At the r2SCAN ΔSCF on r2SCAN+rVV10 geometries level, a surface Pd atom (bonded to H and 9 Pd, and to Si of the adsorbate; 0.1 Å above the adsorbate-free surface's top heavy atom; one of 6 alike) beside reacted trisilylamine (split into H6NSi3 (on Pd) and 3 × H (on Pd)) on bare Pd(111) (coverage 0.95 per nm²) (remark: its lab check passed, but had no case like this; other products may be lower) shows a BE(Pd 3d5/2) relative to the Fermi edge with single-line experimental calibration of 336.01 eV, a XPS chemical shift of Pd 3d5/2 from the substrate component of 0.92 eV, a Pd 3d5/2 initial-state shift vs. the substrate line of 0.29 eV and a final-state term of ΔE_B(Pd 3d5/2) relative to the substrate peak of 0.63 eV.